{"formula": "triclinic Re2O4Cl5", "sg": "P1", "xc": "r²SCAN+rVV10", "electron DOS mass mde [m₀]": 6.8, "300 K effective density of conduction-band states NC [cm⁻³]": 4.5e+20, "spacing of the two lowest conduction bands in the spin channel of the CBM [eV]": 0.56, "spin splitting between the conduction band edges [eV]": 0.48, "hole effective mass [m₀]": 18, "hole density-of-states effective mass [m₀]": 11}
{"formula": "tetragonal In4Ni15Si", "sg": "P4/mmm", "xc": "r2SCAN meta-GGA", "worst-axis ρ0λ [×10⁻¹⁶ Ω m²]": 19.3, "spin polarisation of the current [%]": 27}
{"formula": "Sc6Sn2P", "sg": "P-62m", "xc": "r2SCAN meta-GGA", "magnetic polarization J [T]": 0.24, "spin polarization ratio at the Fermi level [%]": -33}
{"formula": "tetragonal Mn2RaP2", "sg": "I4/mmm", "xc": "r²SCAN shifted to the HSE06 gap", "calculated excess of the optical onset over the energy gap [eV]": 0.19, "threshold energy for direct absorption of 10 per micrometer [eV]": 1.99, "direct absorption coefficient at 589 nm [per μm]": 17, "limiting efficiency of a 0.5-micrometre-thick solar cell based on the direct absorption spectrum [%]": 27.1}